Calculations on a surface Ir atom (bonded to O and 9 Ir, and to I of the adsorbate; 1.1 Å below the adsorbate-free surface's top heavy atom; one of 3 alike) beside intact adsorbed HfI4 on Ir(111)-(2×2) with 0.25 ML of O in fcc sites (0.98 nm⁻² coverage) with r²SCAN+rVV10 (remark: partly dissociated, with a bond stretched by over 18%; at best metastable, as a reacted form is lower; a bond of the surface opens) yield an Ir–O bond length of 2.06 angstrom, an Ir-Ir bond length (min) of 2.63 angstrom, a maximum Ir–Ir bond length of 2.82 angstrom and an Ir–I(ads) bond length of 2.83 angstrom.